Crystal & Symmetry & Functional & Remark & Result \\
\hline
Rb$_{2}$LuGaBrCl$_{5}$ & #1 & DFT-PBEsol & - & mean atomic volume 31.1 A^3/atom \\
SrPtSO$_{6}$ & #149 & BEEF-vdW & - & heat of formation -1.31 eV/atom \\
Ga$_{4}$AlAs$_{5}$ & #119 & DFT-r2SCAN & without LO-TO splitting & highest-frequency Γ mode without LO–TO splitting 386 cm-1 \\
CsMg2Cd2P3 & P4mm & DFT-PBEsol & - & minimum optical phonon frequency ω$_{min}$ at the Γ point (imaginary modes negative) 38.39 cm-1 \\
Y$_{2}$AuPd & #225 & PET-MAD-S 1.6 (machine-learned potential) & - & heat of formation -0.92 eV/atom \\
MnAgAu$_{2}$S$_{4}$ & #121 & DFT-PBEsol & - & mean atomic volume 20.3 A^3/atom \\
ScGaAl$_{2}$N$_{4}$ & #65 & mBEEF & - & effective mass of electrons 0.58 mₑ \\
Li$_{2}$TlP & #225 & DFT-PBEsol & - & bulk modulus B 45 GPa \\
TiVCo$_{2}$Bi$_{2}$ & #115 & BLYP & - & average DOS within approximately ±0.2 eV of the Fermi level 0.605 states/eV per atom; spin polarization near E$_{F}$ 97.40 %; maximum local spin moment 1.487 μB \\
YNiP & #194 & PET-OMat-S (machine-learned potential) & - & heat of formation -1.25 eV/atom \\
BaCaBiH & P-6m2 & SevenNet-0 (machine-learned potential) & - & mean atomic volume 30.8 A^3/atom \\
FrRb$_{3}$I$_{4}$ & #65 & DFT-PBEsol & - & minimum optical phonon frequency ω$_{min}$ at the Γ point (imaginary modes negative) 20.48 cm-1; ⟨ε$_{∞}$⟩ 2.898; n$_{∞}$ (orientational average) 1.702 \\
NaSe & #12 & LC-ωPBE & - & mean atomic volume 23.9 A^3/atom \\
InAl$_{3}$P$_{4}$ & #121 & M08-HX & - & computed smallest direct gap 4.189 eV \\
AgHg$_{2}$AlSe$_{4}$ & #121 & SOGGA & without LO-TO splitting & highest-frequency Γ mode without LO–TO splitting 340 cm-1 \\
NaLi$_{2}$YSb$_{2}$ & #164 & MACE-MPA-0 (machine-learned potential) & - & Hill-averaged shear modulus G$_{H}$ 30.76 GPa; aggregate Young's modulus Y (VRH) 73.51 GPa; C11 89.23 GPa; C12 22.76 GPa; C13 20.47 GPa; C33 61.38 GPa \\